Computed values

Formula & System & Theory & Remark & Reverse barrier [eV] \\
\hline
otherwise H-covered Si(001)-2×1 with unrebonded SB steps & reaction SiH2(g) → SiH2* (addition to dangling bonds; the Si atom bridges the two sites) at two neighbouring atoms of a step's edge (bare Si and bare Si), 4.73 nm² cell & HSE06-D3(BJ)//r²SCAN+rVV10 & r2SCAN+rVV10 missed its lab check on barriers; a barrierless path may exist; a spin crossing wasn't calculated & 1.32 \\
α-cristobalite SiO2(101) slab terminated with F at an areal density of 4.9 nm⁻² & etch step (*O)2SiF2 + ClF3(g) → (*O)SiF3 + *OClF2 (ClF3 breaking the Si-O back bond; once the site has reacted with 1 HF), 1.63 nm² cell & r²SCAN+rVV10 & this method missed its lab check on barriers; a lower path may exist; other bonds change too & 0.80 \\